{"formula": "clean (0001) facet of Ru", "case": "reaction HfCl4 → HfCl3* + Cl* at a full inhibitor layer of butylamine (bound by BuNH2 → C4H10N* + ½ H2; 2.5 per nm²), cell footprint 1.57 nm², gas pressure set to 10 Pa", "xc": "transition-state theory on rev-vdW-DF2//r²SCAN+rVV10", "remark": "not checked against measurements; the inhibitors move aside, over an unknown barrier; with estimated vibrations", "log10 of the net rate per site in s⁻¹ at 150 °C, ignoring competing reactions": 4.2, "log10 of the net rate per site in s⁻¹ at 250 °C, ignoring competing reactions": 3.4, "log10 of the net rate per site in s⁻¹ at 350 °C, ignoring competing reactions": 0.9}
{"formula": "HF-mediated Si–O bond scission in the SiO2 model cluster Si(OH)3-OSiH3 in water", "case": "no further explicit waters, etchant at 1 mol/L, associative path", "xc": "DLPNO-CCSD(T)/CBS//B3LYP-D4 plus ωB97M-V/SMD solvation", "remark": "this method missed its lab check", "Gibbs free energy of activation ΔG‡ at 25 °C for the greatest climb from the reactants or any previously reached minimum [kJ mol⁻¹]": 107.4, "decadic logarithm of the Eyring–Polanyi rate per bond in s⁻¹ at 25 °C with etchant at 1 mol dm⁻³": -6.0}
{"formula": "substitutional Ga impurity at a lattice site 4.7 Å beneath the (111) surface of Al", "xc": "r²SCAN+rVV10 on rescaled rev-vdW-DF2 geometries", "remark": "the same calculation in rev-vdW-DF2 missed its lab check on pure metals", "ΔE_sub (Ga from GaH3(g) − 3/2 H2(g), Al to Al(s)) [eV]": -1.37}
{"formula": "surface obtained by adsorbing 0.9 HCl per nm² on the bare (101) face of anatase TiO2", "case": "cell area 1.16 nm²", "xc": "r²SCAN+rVV10", "pre-modification mean Bader charge of surface O that becomes bonded to 1 added H [e]": -1.04, "mean net atomic charge (Bader) after modification, surface O with 1 added H neighbors [e]": -1.24, "mean d(O–Ti) of intact back bonds, pre-modification, surface O receiving 1 added H [Å]": 1.829, "mean interatomic distance along intact O–Ti back bonds in the modified surface, for surface O binding 1 added H [Å]": 2.012}
{"formula": "LaF3 (0001) surface", "case": "ligand transfer F* + SiBr4 → Br* + SiFBr3, which hands Br to a top La atom (originally bonded to 9 F), cell area 1.33 nm²", "xc": "HSE06-D3(BJ)//r²SCAN+rVV10", "remark": "r2SCAN+rVV10 missed its lab check on barriers", "activation energy E_a, referenced to the adsorbed state [eV]": 0.26, "transition-state energy relative to the separated reactants [eV]": -0.60, "E_a,rev (from the adsorbed products) [eV]": 1.03, "overall barrier including desorption (largest rise from any state to a later one) [eV]": 0.81}
{"formula": "4H-carborundum", "case": "interstitial ruthenium atom, in the lowest-energy configuration along its migration path", "xc": "r²SCAN", "remark": "a rival form or path lies close; not checked against measurements", "minimum principal component of the elastic dipole tensor for q = 0 (positive = expansive) [eV]": 24.6, "intermediate eigenvalue of the elastic dipole tensor in charge state 0 (positive for lattice expansion) [eV]": 25.5, "P_1 in the 0 charge state (elastic dipole principal values ordered P_1 ≥ P_2 ≥ P_3, positive for dilatation of the crystal) [eV]": 32.2}
{"formula": "beta-trisilicon tetranitride", "case": "interstitial carbon atom, defect charge 0, total spin 1, approximate point group Cs", "xc": "DD-PBE0 on HSE06 geometries", "remark": "such values missed their lab check; not corrected for spin contamination; values under 150 MHz may be the supercell's", "spin-spin dipolar zero-field splitting parameter D [MHz]": 41963, "unsigned ZFS E value (electron spin dipolar term only) [MHz]": 108}
{"formula": "L12 Al3Sc", "sg": "Pm-3m", "case": "Pd on Al's site", "xc": "RPBE", "remark": "not checked against measurements", "V_rel [Å3]": -1.1, "lower bound over defect orientations of the formation energy change per unit tensile biaxial strain in the (001) plane [meV/%]": -12, "largest (most positive or least negative) strain derivative of the formation energy among defect orientations, (001) biaxial tension [meV/%]": 19, "minimum ∂E_form/∂ε over orientations, uniaxial tension along [100] with lateral relaxation [meV/%]": -5, "strain sensitivity of the defect formation energy under [100] uniaxial tensile stress, signed maximum over orientations [meV/%]": 21}
{"formula": "the gas-phase dissociative electron attachment e⁻ + SiFI2 → SiI2⁻ + F", "xc": "CCSD(T)//ωB97X-D3(BJ)", "remark": "not checked against measurements", "thermodynamic threshold (T = 0 K) [eV]": 2.90}
{"formula": "CoSi2", "sg": "Fm-3m", "case": "fluorite-type structure, in tension along [210], other stresses relaxed", "xc": "GGA-PBEsol", "remark": "past the first instability in r2SCAN", "true stress σ at a tensile strain of 27.5% [GPa]": 31.4, "true stress σ at a tensile strain of 30% [GPa]": 32.3, "true stress σ at a tensile strain of 32.5% [GPa]": 32.6, "true stress σ at a tensile strain of 35% [GPa]": 32.5, "true stress σ at a tensile strain of 37.5% [GPa]": 31.8}
{"formula": "OH-terminated m-HfO2(-111) (terminal OH: 2.3 nm⁻², bridging OH: 2.3 nm⁻²)", "case": "C atom (bonded to 3 H and C; one of 4 alike) of intact adsorbed Hf(NEtMe)4, coverage = 0.76/nm2", "xc": "r²SCAN ΔSCF on r²SCAN+rVV10 geometries", "remark": "not checked against measurements", "C 1s BE shift referenced to C attached to 3 H and one C in TEMAHf vapor [eV]": -0.50, "initial-state part of the C 1s shift (relative to C bonded to 3 H and C in gaseous Hf(NEtMe)4) [eV]": 0.57, "final-state (screening) part of the C 1s shift (relative to C bonded to 3 H and C in gaseous Hf(NEtMe)4) [eV]": -1.07}
{"formula": "amorphous SiO2 with 4.1 OH/nm²", "case": "bis(ethylcyclopentadienyl)ruthenium adsorbed on a full inhibitor layer of butanoic acid (bound by nPrCOOH + OH* → C4H7O2* + H2O; 3.4 per nm²), less one molecule per cell,, cell footprint 1.45 nm², gas pressure set to 10 Pa", "xc": "transition-state theory on rev-vdW-DF2//r²SCAN+rVV10", "remark": "not checked against measurements; one patch of a glass that a learned potential made; the slab has a lower form; with estimated vibrations", "log10 θ_eq of the intact molecule at 250 °C, neglecting reactions": -8.4}
{"formula": "gas-phase ion-pair formation e⁻ + CuH(dmap) → CuH⁻ + dmap⁺ (rearranged) + e⁻", "case": "dmap: 1-dimethylamino-2-propoxo", "xc": "B2GP-PLYP-D3(BJ)//ωB97X-D3(BJ)", "remark": "not checked against measurements", "thermodynamic threshold (T = 0 K) [eV]": 6.60}
{"formula": "a-InGaZnO4 model prepared by cooling at 3 K/ps", "case": "In atom (neighbours O at 2.09, 2.14, 2.20, 2.24, 2.27 and 2.58 Å; nearest metal Ga at 3.14 Å; 4.97 Å from the defect) at an O vacancy holding one H (charge 0; as H on metal; the missing O was bonded to 1 In, 1 Ga and 1 Zn; nearest metals Ga at 2.0 Å, In at 2.0 Å, Zn at 2.1 Å, Zn at 2.8 Å and Ga at 3.0 Å)", "xc": "LAK on r²SCAN geometries", "remark": "not checked against measurements; a learned potential made the glass; it may ionize in a larger cell; the isotropic part lacks core polarization; this form is never the stable one in HSE06", "¹¹⁵In isotropic hyperfine coupling constant [MHz]": 114, "smallest-magnitude principal value of the ¹¹⁵In hyperfine tensor [MHz]": 114, "A_mid(¹¹⁵In) (hyperfine principal value of intermediate magnitude) [MHz]": 114, "¹¹⁵In hyperfine coupling tensor principal component (largest in magnitude) [MHz]": 116}
{"formula": "an adlayer of MoCp on Mo(110)", "case": "1.12 nm² cell", "xc": "rev-vdW-DF2", "Φ(θ = 4.5 nm⁻²) [eV]": 3.29, "average QTAIM (Bader) charge per adsorbate at 4.5 nm⁻² [e]": -0.20}
{"formula": "gaseous SiH2MeCl", "case": "name: chloro(methyl)silane", "xc": "ωB97M-V//ωB97X-D3(BJ)", "remark": "not checked against measurements", "first vertical ionization energy [eV]": 11.15, "adiabatic ionisation potential (AIP) [eV]": 10.46}
{"formula": "the reaction TaI5* + AlCl2* → TaI4* + AlCl2I* on Al-terminated Al3Ta(110)", "xc": "rev-vdW-DF2", "remark": "this method missed its lab check; a lower minimum lies just before the saddle; the top lies below the separated reactants or products", "barrier height from the separately adsorbed reactants [eV]": -0.16}
{"formula": "gaseous Ge(OiPr)2", "xc": "PBE0-D3(BJ)", "closest Ge-O separation between the central atom and its ligands [Å]": 1.768, "maximum centre–ligand Ge–O bond distance [Å]": 1.793, "intrinsic atomic orbital partial charge on the central germanium [e]": 0.81, "Bader partial charge on the Ge centre [e]": 1.26}
{"formula": "the gas-phase dissociative ionization e⁻ + SiMe(OEt)3 → Si(OEt)3 + CH3⁺ + 2 e⁻", "xc": "B2GP-PLYP-D3(BJ)//ωB97X-D3(BJ)", "remark": "not checked against measurements", "thermodynamic threshold (T = 0 K) [eV]": 13.82}
{"formula": "3C-gallium monophosphide", "case": "gallium-site tungsten, N↑ − N↓ equivalent to 2 μB at q = +1 and 1 μB at q = 0", "xc": "DD-r²SCAN", "remark": "such values missed their lab check", "vertical emission energy for recombination of a conduction band electron with the defect in charge state +1 [eV]": 1.15, "vertical optical transition energy for electron ionization at q = 0 [eV]": 1.32, "vertical emission energy for radiative hole capture at charge state 0 [eV]": 1.03, "vertical photoionization energy for hole emission from charge state +1 [eV]": 1.21}
{"formula": "zinc-blende indium monophosphide", "case": "indium-site platinum, [defect] = 1×10²⁰ cm⁻³, q = -1, ignoring scattering from mobile carriers", "xc": "HSE06 (partly with r²SCAN force constants) + T-matrix and Boltzmann transport", "remark": "the same calculation in r2SCAN missed its lab check on dopants that give free carriers; the defect's scattering is probably a little low; rough, as its electronic state depends on the k-points; the force constants are rough", "lattice thermal conductivity at 300 K with a boundary scattering length of 20 nm [W m-1 K-1]": 3.51, "lattice thermal conductivity at 300 K with a boundary scattering length of 100 nm [W m-1 K-1]": 6.88, "lattice thermal conductivity at 300 K with a boundary scattering length of 1000 nm [W m-1 K-1]": 11.7}
{"formula": "o-Hf0.5Zr0.5O2(100)/a-SiO2 heterostructure", "case": "Si atom (bonded to 4 O at 1.59 to 1.64 Å; 3.5 Å from the defect's centre; 0.6 Å into the amorphous SiO2 from the interface) at interstitial H (charge +1; 0.4 Å into the orthorhombic Hf0.5Zr0.5O2 from the interface) in a stack", "xc": "HSE06 ΔSCF", "remark": "atoms' shifts narrowly missed their lab check; one small model of the interface; the alloy is an ordered stand-in; the frozen core made Si's shifts 12% too large in test molecules", "Si 2p binding energy shift with respect to the same atom without the defect [eV]": 0.22}
{"formula": "hydroxylated α-Al2O3(0001), with 15.3 bridging OH per nm²", "case": "Al atom (bonded to 3 Cl, and to O of the surface) of intact adsorbed AlCl3, coverage 0.73 per nm²", "xc": "PBEsol ΔSCF on r²SCAN+rVV10 geometries", "remark": "its lab check passed, but had no case like this", "binding energy offset of the aluminum 2p3/2 photoemission peak from the substrate's own peak [eV]": 2.11}
{"formula": "amorphous In-Ga-Zn oxide (In:Ga:Zn = 2:1:1)", "case": "O atom (bonded to 2 In and 1 Ga at 1.86 to 2.15 Å), defect-free, quenched sample 4", "xc": "r²SCAN", "remark": "such values missed their lab check; a learned potential made the glass", "nuclear quadrupole coupling constant C_Q of ¹⁷O [MHz]": 5.15, "asymmetry η_Q of the quadrupole coupling tensor": 0.51}